Computed values

Ba2BeSiO2N2 (Pmna)
functional: HSE
calculated VBM–CBM gap: 4.38 eV